Simulation summary

At the PBEsol at r²SCAN's lattice level, B on Si's site next to S on C's site in 4H-SiC (P63mc) (4H polytype, charge +1, Cs symmetry) shows a mean distance from B to 3 C neighbours (for the defect's B) of 1.681 Å.